## Na₂TlGdI₆ (C2)
r²SCAN+rVV10 results
mean Bader charge (Na): 0.86 e
mean Bader charge (Tl): 0.62 e
mean Bader charge (Gd): 1.89 e
mean Bader charge (I): -0.71 e

## Sr₂Ca₆Rh (Fm-3m)
r²SCAN results
mean Bader charge (Sr): 0.75 e
mean Bader charge (Ca): 0.37 e
mean Bader charge (Rh): -3.74 e

## Ca2La3Sn3 (P63/mcm)
r²SCAN results
volume: 33.5 Å³/atom

## YMgIr2Ga2 (P-3m1)
r²SCAN results
width of hyperbolic range: 0.00 eV
mean interband ε2 from 800 to 2500 nm: 32

## Nb₂PtGa (P4/mmm)
r²SCAN results
volume: 16.3 Å³/atom

## Ca₄Sb₃ (I-43d)
r²SCAN+rVV10 results
states at the Fermi level: 0.74 per eV per atom

## Y3MgCu4 (R-3m)
r²SCAN results
reflectance (450 nm): 34 %
reflectance (550 nm): 51 %
reflectance (633 nm): 49 %
reflectance (650 nm): 48 %

## RbHoSe₂ (R-3m)
r²SCAN+rVV10 shifted to the HSE06 gap results
remark: 4f levels left out
onset of direct absorption at 1 per μm: 3.60 eV
calculated onset above band gap: 0.89 eV
onset of direct absorption at 10 per μm: 3.66 eV
direct absorption at 589 nm: 0.00 per μm
efficiency of an ideal solar cell 0.5 μm thick by direct absorption: 0.6 %

## CsUO₃ (Pm-3m)
r²SCAN+U results
formation energy: -3.08 eV/atom

## Ca₃Au₂Ga₄ (C2/m)
r²SCAN results
calculated band gap with spin-orbit coupling: 0.00 eV

## MgAu₂Sn (Cmcm)
r²SCAN results
interband ε2 (0.5 eV): 108
interband ε2 (0.75 eV): 93
interband ε2 (1 eV): 77
interband ε2 (1.25 eV): 46
interband ε2 (1.5 eV): 33
interband ε2 (2 eV): 17

## NbGe (P2₁2₁2₁)
r²SCAN results
volume: 16.9 Å³/atom

## MnPd2Au (P4/mmm)
r²SCAN results
states at the Fermi level per eV per atom of its element (Mn 3d): 0.17
states at the Fermi level per eV per atom of its element (Pd 4d): 0.25
states at the Fermi level per eV per atom of its element (Au 5d): 0.062

## Ta₄FeNi (I422)
r²SCAN results
states at the Fermi level per eV per atom of its element (Ta 5d): 0.80
states at the Fermi level per eV per atom of its element (Fe 3d): 0.78
states at the Fermi level per eV per atom of its element (Ni 3d): 0.32

## BaPd₂InSi (P4/nmm)
r²SCAN results
elastic constant (C11): 112 GPa
elastic constant (C12): 55.1 GPa
elastic constant (C13): 74.8 GPa
elastic constant (C33): 98.6 GPa
elastic constant (C44): 32.3 GPa
elastic constant (C66): 8.4 GPa

## V₂CrB₂ (P4/mbm)
r²SCAN results
absorption of a small sphere in water (400 to 700 nm): 10 μm²/μm³
absorption of a small sphere in water (700 to 1350 nm): 3.9 μm²/μm³